DFT results

Formula, System, Theory, Remark, C_Q(⁶⁷Zn) [MHz], Quadrupole asymmetry parameter η
InGaZnO4 quenched into the amorphous state at 3 K ps⁻¹, "Zn atom (bonded to 4 O; 2.87 Å from the defect) at an O vacancy holding two H (charge 0; as two H on metals; the missing O was bonded to 2 In, 1 Ga and 1 Zn; nearest metals Ga at 1.7 Å, Zn at 2.0 Å, In at 2.2 Å, In at 2.6 Å and Zn at 3.3 Å)", DFT (r2SCAN), such values missed their lab check; a learned potential made the glass, 17.4, 0.53